DFT results

Compound; Space group; System; Method; Result
MgRhPdZn; F-43m; (110) facet, 8.6 Å film; vdW-DF-C09; calculated bandgap 0.0 eV
tetragonal SrCuO2; -; -; r²SCAN+D3(BJ); DOS near EF (about ±0.4 eV) 0.175 states/eV per atom